Simulation summary

PBEsol on HSE06 geometries gives a complex of a substitutional S atom and a substitutional C atom (S_{Si}–C_{Si}) in Si (silicon) (charge +1, spin 1/2, about C3v symmetry, nucleus: Si with 4 Si at 2.36 Å, 7.19 Å from the atom with the most spin, mean of 3 alike) (remark: sensitive to the k-mesh; the isotropic part lacks core polarization) a Fermi-contact hyperfine coupling a for silicon-29 of -1.23 MHz and a ²⁹Si anisotropic HFCC A_aniso (A∥ = A_iso + 2A_aniso) of -1.03 MHz.